Calculations on GeSi2 (space group C2/m) (+3.6% uniaxial strain along [100]) with Tersoff (force field) yield a strain energy E_s of 13.09 meV atom⁻¹ and an axial stress under uniaxial loading (tensile positive) of 5.575 GPa.
With r²SCAN+rVV10, we obtain for ordered W0.5Mo0.5SSe (space group #156) (+2% biaxial (0001) strain at constant perpendicular cell length) a strain energy E_s of 12.45 meV atom⁻¹ and an average in-plane normal stress (+ tensile, − compressive) of 4.964 GPa.
Calculations on Co2PtPdO4 (space group #12) (-2% (010) biaxial strain) with SevenNet-l3i5 (machine-learned potential) yield a strain energy E_s of 9.588 meV atom⁻¹ and an average in-plane normal stress (+ tensile, − compressive) of -7.262 GPa.
With GGA-PBEsol, we obtain for ordered CdSe0.5Te0.5 (space group #115) (-1.6% (001) biaxial strain) a strain energy E_s of 2.357 meV atom⁻¹ and an average in-plane normal stress (+ tensile, − compressive) of -0.702 GPa.